r²SCAN run on potassium orthogermanate (P-1, No. 2) finished: rms displacement at 298 K (O, a) = 0.136 Å, rms displacement at 298 K (O, b) = 0.134 Å, rms displacement at 298 K (O, c) = 0.145 Å
r²SCAN run on Sr3YRhO6 (R-3c) finished: rms displacement at 298 K (Sr, c) = 0.075 Å, rms displacement at 298 K (Sr, perpendicular to c) = 0.075 Å, rms displacement at 298 K (Y, c) = 0.058 Å, rms displacement at 298 K (Y, perpendicular to c) = 0.066 Å, rms displacement at 298 K (Rh, c) = 0.052 Å, rms displacement at 298 K (Rh, perpendicular to c) = 0.057 Å
r2SCAN+U run on UCa₂K₃O₆ (C2/m, No. 12) finished: rms displacement at 298 K (U, a) = 0.060 Å, rms displacement at 298 K (U, b) = 0.059 Å, rms displacement at 298 K (U, c) = 0.069 Å, rms displacement at 298 K (O, a) = 0.086 Å, rms displacement at 298 K (O, b) = 0.085 Å, rms displacement at 298 K (O, c) = 0.089 Å
r²SCAN run on AlSiP (P3m1) finished: rms displacement at 298 K (Al, c) = 0.082 Å, rms displacement at 298 K (Al, perpendicular to c) = 0.085 Å, rms displacement at 298 K (Si, c) = 0.079 Å, rms displacement at 298 K (Si, perpendicular to c) = 0.078 Å, rms displacement at 298 K (P, c) = 0.079 Å, rms displacement at 298 K (P, perpendicular to c) = 0.080 Å